1. monoclinic C8H28F10N4O2Ti2 (space group P21/c, no. 14), at 2.5 GPa: MS0 (remark: not the ground state) largest spin moment on one atom 0.000 μB
2. tetragonal LaAu2GeSb (space group P4/nmm, no. 129), on the lattice of LaPd2GeSb: vdW-DF3-opt1 density of states within about 0.2 eV of the Fermi level 0.282 states/eV per atom
3. rhombohedral SnSb3 (space group R-3m, no. 166): SCAN+rVV10 volume 29 Å³/atom
4. rhombohedral Ca6MoWO12 (space group R-3, no. 148), +3% uniaxial strain along [11-20], other dimensions held: r²SCAN0 calculated band gap 5.1 eV
5. tetragonal Rb2LaReN4 (space group I-4, no. 82): GGA-PBEsol lowest optical phonon at the zone centre (negative if imaginary) -33.07 cm⁻¹
6. hexagonal Zr6IrSb2 (space group P-62m, no. 189), +2.4% biaxial strain in the (0001) plane: MS-PBEl calculated band gap 0.0 eV
7. hexagonal LaAgSb (space group P63/mmc, no. 194): PET-OMat-S (machine-learned potential) (remark: without LO-TO splitting) top optical phonon 142 cm-1
8. tetragonal TaCu8 (space group I4/mmm, no. 139), on the lattice of TaCo8: MS-PBEl density of states within about 0.2 eV of the Fermi level 0.526 states/eV per atom
9. rhombohedral Sb2Ga3P4As (space group R3m, no. 160): GGA-PBEsol volume 24 Å³/atom
10. trigonal Mo2Ta2S5Te3 (space group P3m1, no. 156): SOGGA calculated band gap 0.0 eV
11. cubic Rb2AgLuF6 (space group Fm-3m, no. 225): r²SCAN reflectance at 589 nm 4.235 %, refractive index at 589 nm 1.518, extinction coefficient at 589 nm 0.000, refractive index at 193 nm 1.653, extinction coefficient at 193 nm 0.075
12. tetragonal Zr2FeNi9 (space group P4/mmm, no. 123): EAM (force field) shear modulus (Hill average) 47.71 GPa, Young's modulus (Hill average) 128.8 GPa, elastic constant C11 191.6 GPa, elastic constant C12 95.50 GPa, elastic constant C13 136.8 GPa, elastic constant C33 163.7 GPa